{"formula": "N,N'-diisopropylformamidine adsorbed on hydroxylated α-Al2O3(0001), with 15.3 bridging OH per nm²", "case": "coverage 0.73 per nm², intact", "xc": "r²SCAN+rVV10", "shortest hydrogen bond (O-H···N, from the surface's H to the acceptor) [Å]": 1.81, "largest change in N-H bond length on adsorption [Å]": 0.021, "largest change in C-N bond length on adsorption [Å]": -0.012, "largest change in C-C bond length on adsorption [Å]": 0.010}
{"formula": "P(NMe2)3 adsorbed on α-cristobalite SiO2(101) with 4.9 single silanols per nm²", "case": "associative (non-dissociative) adsorption at 0.61 nm⁻²", "xc": "r²SCAN+rVV10", "shortest hydrogen bond (O-H···N, from the surface's H to the acceptor) [Å]": 1.59, "largest change in P-N bond length on adsorption [Å]": 0.041, "largest change in C-N bond length on adsorption [Å]": 0.019}
{"formula": "HfCp2Cl2 adsorbed on 4H-SiC(0001), with one OH on each top Si atom", "case": "associative (non-dissociative) adsorption at 1.02 nm⁻²", "xc": "r²SCAN+rVV10", "remark": "an idealized termination", "shortest hydrogen bond (O-H···Cl, from the surface's H to the acceptor) [Å]": 2.54, "largest change in Hf-C bond length on adsorption [Å]": -0.033, "largest change in Hf-Cl bond length on adsorption [Å]": 0.024, "largest change in C-C bond length on adsorption [Å]": 0.012}
{"formula": "acetic acid adsorbed on Si0.5Ge0.5(100)-(2×1), with one Cl on each dimer atom", "case": "associative (non-dissociative) adsorption at 0.82 nm⁻²", "xc": "r²SCAN+rVV10", "remark": "one random arrangement of the alloy", "shortest hydrogen bond (O-H···Cl, from the adsorbate's H to the acceptor) [Å]": 2.49, "largest change in C-O bond length on adsorption [Å]": -0.023, "largest change in C-H bond length on adsorption [Å]": -0.007, "largest change in C-C bond length on adsorption [Å]": -0.004}
{"formula": "acetylacetone (enol) adsorbed on hydroxylated rutile SnO2(110), with 4.7 terminal OH and 4.7 bridging OH per nm²", "case": "coverage 0.78 per nm², intact", "xc": "r²SCAN+rVV10", "shortest hydrogen bond (O-H···O, from the surface's H to the acceptor) [Å]": 1.73, "largest change in O-H bond length on adsorption [Å]": -0.017}
{"formula": "Cl2 adsorbed on silicon (100)-(2×1) with one OH and one H on every dimer, the OH groups lined up on the same side of the row", "case": "associative (non-dissociative) adsorption at 0.85 nm⁻²", "xc": "r²SCAN+rVV10", "remark": "at best metastable, as a reacted form is lower in r2SCAN+rVV10", "shortest hydrogen bond (O-H···Cl, from the surface's H to the acceptor) [Å]": 2.41, "largest change in Cl-Cl bond length on adsorption [Å]": 0.040}
{"formula": "XeF2 on β-Si3N4(0001) with surface coverages of 6.0 OH/nm² and 6.0 NH/nm²", "case": "associative (non-dissociative) adsorption at 0.67 nm⁻²", "xc": "r²SCAN+rVV10", "remark": "the surface is metastable, as it has a lower form; at best metastable, as a reacted form is lower in r2SCAN+rVV10", "shortest hydrogen bond (N-H···F, from the surface's H to the acceptor) [Å]": 2.16, "largest change in Xe-F bond length on adsorption [Å]": 0.042}
{"formula": "HCl adsorbed on hydroxylated anatase TiO2(001), with 4.7 terminal OH per nm²", "case": "coverage 0.78 per nm², intact", "xc": "r²SCAN+rVV10", "remark": "the real surface's reconstruction is left out", "shortest hydrogen bond (Cl-H···O, from the adsorbate's H to the acceptor) [Å]": 1.50, "largest change in Cl-H bond length on adsorption [Å]": 0.093}